Simulation summary

DFT-LDA gives orthorhombic BaSrZnGe (Amm2) a density of states within about 0.2 eV of the Fermi level of 0.656 states/eV per atom and a mean Fermi velocity of 2.306 10⁵ m/s.
DFT (PBEsol) gives orthorhombic TiNb$_2$C$_2$ (Immm) a density of states within about 0.2 eV of the Fermi level of 0.476 states/eV per atom, a shear modulus (Hill average) of 122.1 GPa, a Young's modulus (Hill average) of 308.3 GPa, a Drude plasma energy (mean over directions) of 4.304 eV, a resistivity times mean free path, ρλ (mean over directions) of 12.47 10⁻¹⁶ Ω m² and a Poisson's ratio (Hill average) of 0.262.